DFT results

r²SCAN run on Pd3Se2 in R32, (0001) surface, 5.2 Å film finished: work function = 5.36 eV
WC run on TiNb4C4 in I4/m finished: density of states within about 0.4 eV of the Fermi level = 0.435 states/eV per atom
WC run on TiScSi (001) surface in P4/nmm, No. 129, 7.2 Å thick film finished: work function = 3.14 eV
HSE12s run on WO2 in Fm-3m, (110) surface, 13.8 Å film finished: calculated band gap = 0.00 eV